Within PBE, tetragonal tantalum arsenide (TaAs) (space group I41md, No. 109) is found to have a formation energy of -0.5 eV/atom.
WTiN (space group Pmn21) was studied in PET-OMat-S (machine-learned potential), where its formation energy equals -0.9 eV/atom.
monoclinic Hf4Ti2C3N3 (space group Pm, No. 6) was studied in TPSS (remark: doubtful: it includes the strain energy of another functional's geometry), where its formation energy equals -1.5 eV/atom.
Within PBE, monoclinic HfTaNb2N4 (space group C2/m, No. 12) is found to have a formation energy of -1.2 eV/atom.
Zn3GaN (space group Pm-3m) was studied in PBEsol, where its formation energy equals 0.4 eV/atom.
Within revTPSS, monoclinic HfWTi2Si4 (space group Pm, No. 6) (remark: doubtful: it includes the strain energy of another functional's geometry) is found to have a formation energy of -0.7 eV/atom.
Within PBEsol, GaVO4 (space group Cmmm) is found to have a formation energy of -2.1 eV/atom.
HfVTi2O8 (space group P2) was studied in PBEsol, where its formation energy equals -3.1 eV/atom.
trigonal PbSi2 (space group P3m1, No. 156) was studied in MS2 (remark: doubtful: it includes the strain energy of another functional's geometry), where its formation energy equals 0.3 eV/atom.
Within SevenNet-0 (machine-learned potential), trigonal SrCd2Sb2 (space group P-3m1, No. 164) is found to have a formation energy of -0.5 eV/atom.
monoclinic ordered Sc0.75In0.25N (space group C2/m, No. 12) was studied in PBE (remark: doubtful: it includes the strain energy of another functional's geometry), where its formation energy equals -1.4 eV/atom.
trigonal WZrSSe3 (space group P3m1, No. 156) was studied in PBE+D3(BJ), where its formation energy equals -0.9 eV/atom.
Mn2PBr (space group R3m) was studied in rev-vdW-DF2, where its formation energy equals -0.1 eV/atom.
monoclinic Sr2NiAl3O8 (space group P21, No. 4) was studied in PBE+U, where its formation energy equals -3.0 eV/atom.
L10 NiFe was studied in PBE, where its formation energy equals -0.1 eV/atom.
tetragonal Mn2GaAl2Ge (space group P4mm, No. 99) was studied in MACE-MPA-0 (machine-learned potential), where its formation energy equals -0.2 eV/atom.
Within RPBE, rhombohedral Li2NbOsO6 (space group R3, No. 146) (remark: doubtful: it includes the strain energy of another functional's geometry) is found to have a formation energy of -1.7 eV/atom.
tetragonal Ga3PAs2 (space group I-4m2, No. 119) was studied in r²SCAN, where its formation energy equals -0.5 eV/atom.
Within r2SCAN+rVV10, monoclinic SnPbSeTe (space group Pm, No. 6) is found to have a formation energy of -0.5 eV/atom.
Within WC, tetragonal BaNi2GeSn (space group I4mm, No. 107) (remark: doubtful: it includes the strain energy of another functional's geometry) is found to have a formation energy of -0.4 eV/atom.
Within LDA, trigonal ScGe2SbS5 (space group P3m1, No. 156) is found to have a formation energy of -0.8 eV/atom.
rhombohedral TiNb3C2N2 (space group R3m, No. 160) was studied in PBEsol, where its formation energy equals -1.1 eV/atom.
orthorhombic La3Mo2N3O4 (space group Immm, No. 71) was studied in r²SCAN (remark: doubtful: it includes the strain energy of another functional's geometry), where its formation energy equals -2.3 eV/atom.
Within BLYP, orthorhombic TiOHCl (space group Pmm2, No. 25) is found to have a formation energy of -1.4 eV/atom.